With HSE06, we obtain for the La$_{2}$LuScO$_{6}$ (11$\bar{2}$0) surface (P$\bar{6}$m2) (3.8 Å slab) a γ$_{surf}$ of 0.9 J m-2. With PBEsol, we obtain for the (100) surface of Y2ZrP3 (I4/mmm) (9.7 Å film) a calculated energy gap of 0.0 eV. With HSE06, we obtain for a (010) slab of Ni$_{2}$SnSb (film thickness ~10 Å, plane indexed on the ordered lattice) a calculated energy gap of 0.0 eV. With HSE12s, we obtain for SrMgAgAl$_{2}$ (Imm2) a calculated energy gap of 0.0 eV.